First-principles data

At the r2SCAN meta-GGA level, the (10-10) surface of BaMg2FeH8 in P-3m1 (ending in MgH2 over 2 H) shows an outward relaxation of surface H atoms relative to the slab center of 0.06 Å and an outward relaxation of surface Mg atoms relative to the slab center of -0.29 Å.
According to r2SCAN+rVV10, ZnHgSe₂ (100) in Pna2₁, no. 33 (terminated by ZnHgSe2 over ZnHgSe2) has an outward relaxation of surface Se atoms relative to the slab center of 0.21 Å, an outward relaxation of surface Zn atoms relative to the slab center of -0.64 Å and an outward relaxation of surface Hg atoms relative to the slab center of -0.58 Å.
According to r2SCAN meta-GGA, the (101) surface of Zn2OSe in I-42d (ending in half a plane of Zn over Se) has an outward relaxation of surface Zn atoms relative to the slab center of -0.57 Å.
At the r2SCAN meta-GGA level, the (110) surface of KHoW2O8 in C2/c (ending in O over 2 O) shows an outward relaxation of surface O atoms relative to the slab center of 0.02 Å.
According to r2SCAN+rVV10, Ga₂SrTe₄ (010) in Cccm, no. 66 (terminated by half a plane of Sr over Te) has an outward relaxation of surface Sr atoms relative to the slab center of -0.64 Å.
According to r2SCAN meta-GGA, ZrNF (100) in P2₁/c, no. 14 (terminated by F over Zr) has an outward relaxation of surface F atoms relative to the slab center of -0.10 Å.
At the r2SCAN meta-GGA level, the (210) surface of TiCoP in Pnma (ending in P over Ti) shows an outward relaxation of surface P atoms relative to the slab center of 0.03 Å.
According to r2SCAN+rVV10, the (101) surface of Rb2WS4 in Pnma (ending in 2 S over Rb) has an outward relaxation of surface S atoms relative to the slab center of -0.05 Å.
At the r2SCAN meta-GGA level, Zn₂OS (001) in I-42d, no. 122 (terminated by half a plane of Zn over OS) shows an outward relaxation of surface Zn atoms relative to the slab center of -0.86 Å.
At the r2SCAN+rVV10 level, NiTaS₅ (041) in Cmcm, no. 63 (terminated by S over half a plane of Ni and S) shows an outward relaxation of surface S atoms relative to the slab center of -0.04 Å.
According to r2SCAN meta-GGA, RuSr₃O₆ (21-34) in R-3, no. 148 (terminated by Sr over SrO₆, Sr and 2 Ru) has an outward relaxation of surface Sr atoms relative to the slab center of -0.30 Å.
According to r2SCAN meta-GGA, the (110) surface of Ag2ZnSiSe4 in I-4 (ending in half a plane of AgZn over Se) has an outward relaxation of surface Zn atoms relative to the slab center of -1.17 Å and an outward relaxation of surface Ag atoms relative to the slab center of -0.80 Å.
At the r2SCAN meta-GGA level, Nb₅Ge (001) in Cmmm, no. 65 (terminated by half a plane of Nb₂Ge over 3 Nb) shows an outward relaxation of surface Ge atoms relative to the slab center of -0.07 Å.
According to r2SCAN meta-GGA, the (10-1) surface of RbCrO3Cl in P21/c (ending in Cl over half a plane of O and CrO) has an outward relaxation of surface Cl atoms relative to the slab center of -0.01 Å.
According to r2SCAN meta-GGA, NiMgSc (021) in Cmcm, no. 63 (terminated by Sc over MgNi) has an outward relaxation of surface Sc atoms relative to the slab center of -0.18 Å.
According to r2SCAN meta-GGA, K₄Mo₂O₆S₂·3H₂O (10-1) in C2/c, no. 15 (terminated by K over S) has an outward relaxation of surface K atoms relative to the slab center of -0.69 Å.
According to r2SCAN meta-GGA, Pd₄Se (100) in P-42₁c, no. 114 (terminated by half a plane of Se over Pd) has an outward relaxation of surface Se atoms relative to the slab center of -0.04 Å.
At the r2SCAN meta-GGA level, the (023) surface of LaAuOSe in Cmme (ending in Se over La) shows an outward relaxation of surface Se atoms relative to the slab center of 0.84 Å.
At the r2SCAN meta-GGA level, the (010) surface of Ca3Ru2O7 in P2/c (ending in 2 O over 2 O and 2 Ca) shows an outward relaxation of surface O atoms relative to the slab center of -0.10 Å.
At the r2SCAN meta-GGA level, Co₃Ge₂ (01-12) in R-3m, no. 166 (terminated by Co over Ge) shows an outward relaxation of surface Co atoms relative to the slab center of -0.07 Å.
According to r2SCAN meta-GGA, ZnNa₂S₂ (110) in Ibam, no. 72 (terminated by Na over S) has an outward relaxation of surface Na atoms relative to the slab center of -0.26 Å.
At the r2SCAN meta-GGA level, the (100) surface of Ho3Ag4Sn4 in Immm (ending in Ho3Ag4Sn4 over Ho3Ag4Sn4) shows an outward relaxation of surface Ag atoms relative to the slab center of -0.06 Å and an outward relaxation of surface Ho atoms relative to the slab center of -0.23 Å.
At the r2SCAN meta-GGA level, Mo₃FeS₄ (001) in P-1, no. 2 (terminated by Fe over S) shows an outward relaxation of surface Fe atoms relative to the slab center of -1.55 Å.
According to r2SCAN meta-GGA, W₂N (0001) in P6₃/mmc, no. 194 (terminated by half a plane of N over W) has an outward relaxation of surface N atoms relative to the slab center of -0.32 Å.